| crystal | symmetry | system | method | remark | result |
|---|---|---|---|---|---|
| ordered Sn$_{0.25}$Si$_{0.25}$Ge$_{0.5}$ | I-42d | -1% uniaxial deformation along [001] | PET-MAD-S 1.6 (machine-learned potential) | - | energy relative to the unstrained cell 0.528 meV/atom; uniaxial stress, positive in tension -0.676 GPa |
| rock-salt ScS | Fm-3m | +4.5% biaxial strain in the (111) plane | PET-OMat-S (machine-learned potential) | - | energy relative to the unstrained cell 25.41 meV/atom; mean in-plane stress, positive in tension 5.427 GPa |
| Au$_{10}$CdSn | C2 | (001) in-plane biaxial strain of +0.75% | SevenNet-l3i5 (machine-learned potential) | - | energy relative to the unstrained cell 0.384 meV/atom; mean in-plane stress, positive in tension 0.447 GPa |
| MgIn | P4/mmm | +1% biaxial strain in the (110) plane | PET-OMat-S (machine-learned potential) | doubtful: it relaxed to a cell whose proportions differ from the given one's by over 8% | energy relative to the unstrained cell 0.645 meV/atom; mean in-plane stress, positive in tension 0.458 GPa |
| magnesite (MgCO3) | R-3c | +1.5% biaxial strain in the (11-20) plane | PBE | - | energy relative to the unstrained cell 2.360 meV/atom; mean in-plane stress, positive in tension 2.950 GPa |
| Nb$_{7}$MoN$_{8}$ | Pmm2 | (010) in-plane biaxial strain of +0.8% | PET-OMat-S (machine-learned potential) | - | energy relative to the unstrained cell 2.677 meV/atom; mean in-plane stress, positive in tension 5.011 GPa |
| Ag$_{6}$SnSb | Pmm2 | +3% biaxial (001) strain at constant perpendicular cell length | SevenNet-l3i5 (machine-learned potential) | - | energy relative to the unstrained cell 15.92 meV/atom; mean in-plane stress, positive in tension 3.904 GPa |
| Si5Ge2Sn3 | R3m | -1.5% biaxial strain in the (0001) plane | GFN1-xTB (tight binding) | - | energy relative to the unstrained cell 3.875 meV/atom; mean in-plane stress, positive in tension -1.295 GPa |
| ordered InAs$_{0.5}$P$_{0.5}$ | P-4m2 | (001) in-plane biaxial strain of -2.4% | PET-OMAD-S (machine-learned potential) | - | energy relative to the unstrained cell 7.946 meV/atom; mean in-plane stress, positive in tension -1.994 GPa |
| NbSnS$_{4}$ | - | 2D sheet, uniaxially strained in-plane by +0.75%, normal to a shortest lattice vector | PET-OMat-S (machine-learned potential) | - | energy relative to the unstrained cell 0.455 meV/atom; uniaxial stress, positive in tension 0.494 N/m |
| LaAgZn | P-6m2 | +2% uniaxial deformation along [11-20] | PET-MAD-S 1.6 (machine-learned potential) | - | energy relative to the unstrained cell 1.095 meV/atom; uniaxial stress, positive in tension 0.763 GPa |
| VMoN$_{2}$ | P-3m1 | +2.4% biaxial (0001) strain at constant perpendicular cell length | MACE-MPA-0 (machine-learned potential) | - | energy relative to the unstrained cell 23.58 meV/atom; mean in-plane stress, positive in tension 15.47 GPa |
| SrFeCO$_{2}$ | P4/mmm | (100) in-plane biaxial strain of -2.4% | SevenNet-l3i5 (machine-learned potential) | - | energy relative to the unstrained cell 6.522 meV/atom; mean in-plane stress, positive in tension -3.006 GPa |
| LiZn2O3 | C2/c | -2.4% uniaxial strain along [010], other dimensions held | PBEsol | - | energy relative to the unstrained cell 3.699 meV/atom; uniaxial stress, positive in tension -5.811 GPa |
| PbSi$_{3}$C$_{2}$Ge$_{2}$ | Cmm2 | -2% uniaxial deformation along [001] | SevenNet-l3i5 (machine-learned potential) | doubtful: it relaxed to a cell whose proportions differ from the given one's by over 8% | energy relative to the unstrained cell 1.074 meV/atom; uniaxial stress, positive in tension -0.977 GPa |
| Cu2AlGaO4 | P-3m1 | -3% biaxial strain in the (0001) plane | PBE | - | energy relative to the unstrained cell 21.09 meV/atom |